Calculations on P42/mnm MgF2(110) on Fm-3m Rb2PtCl6(100) with r²SCAN+rVV10 yield a work of separation of 0.173 J/m², a shortest distance across of 2.76 Å and an interface dipole of 0.648 eV. Calculations on the LaAlO₃(101̄0) (rhombohedral perovskite structure)–Rh(001) interface with r²SCAN+rVV10 (remark: this method failed a lab check: a work of adhesion's change between two substrates) yield a work of separation of 1.52 J/m², a work of adhesion (at most twice the metal's surface energy) of 1.52 J/m² and a contact angle of 120 degrees. With r²SCAN, we obtain for hexagonal tricopper silicide (P6₃/mmc) a density of 7.80 g/cm³, an energy above competing phases of 24 meV/atom, a cohesive energy of 4.14 eV/atom and a states at Fermi level of 0.25 per eV per atom. With r²SCAN, we obtain for orthorhombic Ca₂SnN (Cmcm) a formation energy of -0.87 eV per atom. Calculations on the In₀.₅Ga₀.₅As–Al₀.₅Ga₀.₅As heterointerface grown on Al₀.₅Ga₀.₅As(001) with HSE06 with spin–orbit coupling yield an electron barrier from the first layer into the second of 0.720 eV, a hole barrier from the first layer into the second of 0.466 eV, a computed first layer's gap of 0.769 eV and a computed second layer's gap of 1.96 eV. Calculations on the perovskite CaSnO₃(100)/GaP(110) interface with r²SCAN+rVV10 yield a work of separation of 1.47 J/m², a shortest distance across of 1.96 Å and an interface dipole of -1.05 eV. As measured, Ir on Ga2O3 (β) has a Schottky barrier for electrons of 1.29 eV (n-type, e-beam evaporated contact, ideality factor 1.45, I-V). With r²SCAN+rVV10 with HSE06 band edges, we obtain for the Ga₂O₃(100) (β-gallia structure)–Ir(001) interface an electron barrier of 0.803 eV. With r²SCAN+rVV10, we obtain for the Au(111)/B₆As(0001) interface (remark: this method failed a lab check: work of separation) a work of separation of 2.78 J/m². With an estimate of the branch point (r²SCAN), we obtain for orthorhombic BiMgZnInO₆ (Pna2₁) a height of the branch point above the valence-band top of 2.82 eV. In experiments on Al on HfO2, the Schottky barrier for electrons is 2.3 eV (film, Al/HfO2/SiO2/Si stack, internal photoemission). Calculations on the Al(100)/cubic HfO₂(110) contact, lattice match 4 with r²SCAN+rVV10 with HSE06 band edges (remark: this method failed a lab check: a barrier's change between two metals on one substrate) yield an electron barrier of 1.12 eV and a hole barrier of 4.31 eV. With r²SCAN, we obtain for Mo on top of InGaAs₂(110) an interface energy of 1.34 J/m². With r²SCAN+rVV10, we obtain for the SrF₂(111)/HfS₃(001) interface a work of separation of 0.300 J/m², a shortest distance across of 3.14 Å and an interface dipole of 0.134 eV. With r²SCAN, we obtain for cubic Zr₂W₃Si (P4₃32) a bulk modulus of 202 GPa. Experimentally, WO3 (P21/c) has a bulk modulus of 27 GPa. With r²SCAN, we obtain for cubic tungstia (Fd3̄m) a bulk modulus of 137 GPa. Calculations on the MgTe₂(100)/ferroelectric orthorhombic HfO₂(100) interface with r²SCAN+rVV10 yield a work of separation of 0.777 J/m², a shortest distance across of 2.04 Å and an interface dipole of 0.337 eV. With PBEsol, we obtain for monoclinic BiScHf₂O₈ (P2) a computed band gap of 1.78 eV. With r²SCAN+rVV10, we obtain for the Mg(101̄0)/AlGaN₂(010) [wurtzite (10-10)] interface, lattice match 3 a shortest distance across of 2.01 Å and an interface dipole of -0.938 eV. With r²SCAN+rVV10, we obtain for the Si(100)/OsP₂(010) interface, lattice match 3 a work of separation of 2.53 J/m², a shortest distance across of 2.24 Å and an interface dipole of -0.0619 eV. With r²SCAN, we obtain for rhombohedral Pt₃InSn (R3̄m) a bulk modulus of 150 GPa. Calculations on the CsBr(110)/RbLuSe₂(101̄4) heterojunction with r²SCAN+rVV10 with HSE06 band edges yield a valence offset (film less substrate) of -1.87 eV and a conduction offset (film less substrate) of 1.04 eV. With r²SCAN with HSE06 band edges, we obtain for CaSi on ZnS(110) (remark: this method failed a lab check: a barrier's change between two contacts on one III–V crystal; this method failed a lab check: a barrier's change between two nitrides or other such compounds on Si or Ge) an electron barrier of 0.884 eV and a hole barrier of 2.47 eV. Calculations on the Al(111)/Ag₂SO₄(001) interface with r²SCAN+rVV10 (remark: this method failed a lab check: work of separation) yield a work of separation of 1.36 J/m². With r²SCAN+rVV10, we obtain for Fm-3m Au(100) on F-43m CdSe(100), fit 3 a shortest distance across of 2.48 Å and an interface dipole of -0.927 eV. Calculations on the cubic CdSe(100)/OsP₂(101) heterojunction with r²SCAN+rVV10 with HSE06 band edges yield a valence offset (film less substrate) of -0.520 eV and a conduction offset (film less substrate) of -0.506 eV.